First-principles data

Task: estimate the GGA-PBEsol result for the band of the Zn-O stretch of OH bonded to Zn (mixed with the Zn-O stretch of O bonded to Si and Zn; one mode per cell) at the reacting site before the step Zn-O-H* + HfCl4 → Zn-O-HfCl3* + HCl (earlier: ZnMe2 binds at O-H and loses Me as CH4, then H2O replaces the grafted group's Me with OH, releasing CH4) on α-cristobalite SiO2(101) surface with 4.9 single silanol groups per nm² (1.6 nm² surface cell) (remark: not checked against measurements; less sure, as it couples to atoms that were held).
Answer: out-of-plane IR intensity per cell 0.1 km/mol

Task: estimate the GGA-PBEsol result for the band of the bend of NH bonded to Hf and Si (mixed with the N-C stretch of CH3 bonded to N; 2 modes per cell) at the reacting site after the step N-H* + Hf(NEtMe)4 → N-Hf(NEtMe)3* + HNEtMe on (2×1)-reconstructed Si(100) surface with each dimer capped by one NH2 and one H and all NH2 on the same side of the row (1.2 nm² surface cell) (remark: not checked against measurements; the product may have lower forms; rough, from few k-points).
Answer: in-plane infrared intensity Ix + Iy per cell 340 km/mol

Task: estimate the r²SCAN+rVV10 result for the band of the umbrella of CH3 bonded to Sn (3 modes per cell) at the reacting site before the step O-SnMe3* + H2O → O-SnMe2(OH)* + CH4 (earlier: SnMe4 binds at O-H and loses Me as CH4) on amorphous InGaZnO4 surface with 6.9 OH groups per nm² (1.2 nm² surface cell) (remark: not checked against measurements; one small patch, and a learned potential made the glass).
Answer: out-of-plane IR intensity per cell 3.4 km/mol

Task: estimate the GGA-PBEsol result for the band of the rock of CH3 bonded to N (mixed with the antisymmetric N-C stretch of CH3 bonded to N; the 3rd highest in wavenumber of 4 such; one mode per cell) at the reacting site after the step Hf(NMe2)4 → Hf(NMe2)3* + NMe2* on clean Ru(0001) (1.0 nm² surface cell) (remark: not checked against measurements; the product may have lower forms).
Answer: out-of-plane IR intensity per cell 0.0 km/mol

Task: estimate the r²SCAN+rVV10 result for the band of the wag of NH2 bonded to Hf (mixed with the torsion of NH2 bonded to Hf; 3 modes per cell) at the reacting site after the step N-HfCl(NH2)2* + NH3 → N-Hf(NH2)3* + HCl (earlier: HfCl4 binds at N-H and loses Cl as HCl, then NH3 replaces the grafted group's Cl with NH2, releasing HCl (twice)) on β-Si3N4(0001) (NH2: 6.0 nm⁻², NH: 6.0 nm⁻²) (1.5 nm² surface cell) (remark: not checked against measurements; the product may have lower forms; less sure, as it couples to atoms that were held).
Answer: out-of-plane IR intensity per cell 25 km/mol

Task: estimate the r²SCAN+rVV10 result for the band of the rock of CH3 bonded to C (mixed with the rock of CH2 bonded to C and N; the lower in wavenumber of 2 such; one mode per cell) at the reacting site after the step O-H* + Hf(NEtMe)4 → O-Hf(NEtMe)3* + HNEtMe on Ge(100)-(2×1), with one OH and one H on each dimer, and every OH on the same side of the row (1.3 nm² cell) (remark: not checked against measurements; the product may have lower forms).
Answer: out-of-plane IR intensity per cell 0.0 km/mol

Task: estimate the GGA-PBEsol result for the band of the antisymmetric Mo-O stretch of O bonded to In and Mo (2 modes per cell) at the reacting site after the step MoO2Cl2 → MoO2Cl* + Cl* on clean bixbyite In2O3(111) (1.8 nm² surface cell) (remark: not checked against measurements; other bonds also changed, which the equation doesn't show; the product may have lower forms; rough, from few k-points).
Answer: in-plane infrared intensity Ix + Iy per cell 990 km/mol

Task: estimate the rev-vdW-DF2 result for the band of the O-H stretch of hydrogen-bonded OH bonded to two Hf (one mode per cell) at the reacting site after the step O-H* + O-MoO2Cl* → (O)2MoO2* + HCl (earlier: MoO2Cl2 binds at O-H and loses Cl as HCl) on (001) facet of monoclinic HfO2 hydroxylated to 7.6 bridging OH sites per nm² (1.1 nm² surface cell) (remark: not checked against measurements; the product may have lower forms).
Answer: out-of-plane IR intensity per cell 3.8 km/mol